Simulation summary

crystal & space group & case & functional & remark & result \\
\hline
cobalt gold selenide (Co2AuSe4) & I41/amd, no. 141 & neutral B interstitial defect, supercell of 28 atoms & DFT (r2SCAN) & - & density of states within about 0.4 eV of the Fermi level 0.333 states/eV per atom \\
VAu3 intermetallic & I4/mmm, no. 139 & neutral Au on the vanadium site, supercell of 32 atoms & r2SCAN-L & - & density of states within about 0.4 eV of the Fermi level 0.712 states/eV per atom; spin polarisation near the Fermi level 8.93 %; net spin moment of the cell 2.999 μB; largest spin moment on one atom 2.394 μB \\
Au3Bi2Sb & - & (100) slab, film thickness ca. 14 Å, Miller–Bravais indices {11-20} in the hexagonal parent, Pb substitution at the outermost Bi positions & optB88-vdW & - & density of states within about 0.2 eV of the Fermi level 0.435 states/eV per atom \\
ScPdIn5 intermetallic & P4/mmm, no. 123 & substitutional Hf on the Sc site, sublattice concentration 1/4 & r2SCAN+SOC & doubtful: it includes the strain energy of another functional's geometry & substitution energy 1.23 eV \\
Cs2AgCl7 & I4/mmm & (010) surface, 11.3 Å film & DFT (r2SCAN) & - & ionization potential 7.12 eV \\
Se2TeY2 & Immm, no. 71 & (100) slab, d_slab = 8.4 Å & hybrid DFT (HSE06) & - & electron affinity 3.16 eV \\
strontium gold indium germanide (Sr3AuIn3Ge2) & P-62m, no. 189 & (10-10) slab, d_slab = 13.0 Å & vdW-DF3-opt2 & - & work function 3.06 eV \\
L12 Pd3Sn & Pm-3m, no. 221 & substitutional W on the Sn site, sublattice concentration 1/8 & DFT (r2SCAN) & - & lattice constant a 3.988 Å; mean distance from the doped site to its 12 nearest neighbours 2.747 Å; change in volume per atom -1.043 % \\